{"compound": "cubic BaMgO6SrW", "space_group": "F-43m", "method": "PBEsol", "shear elastic modulus [GPa]": 84, "Young's modulus of elasticity [GPa]": 210}
{"compound": "CePd2In", "space_group": "P63/mmc", "method": "r2SCAN", "shear elastic modulus [GPa]": 31, "Young's modulus of elasticity [GPa]": 84}
{"compound": "monoclinic SbSe4Te", "space_group": "P2", "method": "r2SCAN+rVV10", "shear elastic modulus [GPa]": 12, "Young's modulus of elasticity [GPa]": 29}
{"compound": "triclinic InO4W", "space_group": "P-1", "method": "r2SCAN", "shear elastic modulus [GPa]": 77, "Young's modulus of elasticity [GPa]": 204}
{"compound": "orthorhombic CuGePSe", "space_group": "Pca21", "method": "r2SCAN+rVV10", "shear elastic modulus [GPa]": 41, "Young's modulus of elasticity [GPa]": 106}
{"compound": "cubic O4Ru", "method": "r2SCAN+rVV10", "shear elastic modulus [GPa]": 12, "Young's modulus of elasticity [GPa]": 29}
{"compound": "orthorhombic Al2B2Co3", "space_group": "Cmmm", "method": "PBEsol", "shear elastic modulus [GPa]": 100, "Young's modulus of elasticity [GPa]": 257}
{"compound": "tetragonal AgCuSiTe4Zn", "space_group": "I-4", "method": "r2SCAN", "shear elastic modulus [GPa]": 23, "Young's modulus of elasticity [GPa]": 59}
{"compound": "tetragonal DyTe4Tl", "space_group": "P4/nbm", "method": "r2SCAN+rVV10", "shear elastic modulus [GPa]": 21, "Young's modulus of elasticity [GPa]": 52}
{"compound": "tetragonal Cu2PtSc", "space_group": "I4/mmm", "method": "r2SCAN", "shear elastic modulus [GPa]": 52, "Young's modulus of elasticity [GPa]": 139}
{"compound": "monoclinic Al31Bi16P16W", "space_group": "C2", "method": "r2SCAN+rVV10", "shear elastic modulus [GPa]": 35, "Young's modulus of elasticity [GPa]": 89}
{"compound": "orthorhombic CaMgPb", "space_group": "Pnma", "method": "r2SCAN+rVV10", "shear elastic modulus [GPa]": 32, "Young's modulus of elasticity [GPa]": 77}